Task: estimate the revPBE0 result for C₄H₅ClN₂O₄ (space group P2₁/c, monoclinic) (under an applied pressure of 6 GPa).
Answer: calculated smallest direct gap 5.641 eV

Task: estimate the DFT-HSE06 result for ordered In₀.₂₅Sc₀.₇₅N (space group R3m, rhombohedral).
Answer: calculated smallest direct gap 2.805 eV

Experimentally, SrTa2O6 (orthorhombic, Pnma) has a band gap of 4.4 eV.
Task: estimate the WC result for SrTa₂O₆ (space group P4/mmm, tetragonal).
Answer: calculated smallest direct gap 2.703 eV

Task: estimate the HSE03 result for Sr₂ScTaO₆ (space group P4/mmm, tetragonal).
Answer: calculated smallest direct gap 2.580 eV

Q: What does DFT-HSE06 give for ZrSn₂PtS₈ (space group P3m1, trigonal) (uniaxially strained by +1% along [1-100])?
A: The calculated smallest direct gap is 2.022 eV.

Task: estimate the DFT-HSE06 result for RbCuF₆ (space group R-3, rhombohedral).
Answer: calculated smallest direct gap 2.785 eV

Q: What does HSE06@PBE give for PbCdTe₂ (space group P3m1, trigonal)?
A: The calculated smallest direct gap is 1.913 eV.

Task: estimate the DFT-PBEsol result for CaSc2O4 (space group Pnma).
Answer: calculated smallest direct gap 3.407 eV